Simulation summary

- MnPd4Al5(1 1 0) surface [P4/mmm], 8.5 Å thick film: r2SCAN γ_surf 1.37 J/m²
- Ti2InAl [P4/mmm], Mo replacing Ti, 1 in every 16 substituted: PET-OMAD-S (machine-learned potential) substitution energy E_sub 0.77 eV
- RbK2Bi [P-6m2]: HISS+SOC (remark: doubtful: the gap is so narrow that the bands may be crossed or inverted) computed band gap 0.11 eV
- Cs3H2F(1 0 0) surface [I4/mmm], 8.7 Å thick film: HSEsol computed direct gap Eg,dir 2.936 eV
- Hf2Sn2S7Se [Pm], Bi replacing Sn (next to 4 S and 2 Se), 1 in every 4 substituted: SOGGA11 (remark: doubtful: it includes the strain energy of another functional's geometry) substitution energy E_sub 1.11 eV
- InTe-II: v2-sregTM mean density of states in a window of roughly ±0.4 eV centred on EF 0.455 states/eV per atom
- Ba2ZrFeO6 [I4/mmm], neutral O vacancy, 30-atom supercell, elemental reference states: r2SCAN E_f 2.12 eV
- Sc3RuPt2 [P4/mmm]: r2SCAN+SOC mean density of states in a window of roughly ±0.2 eV centred on EF 0.320 states/eV per atom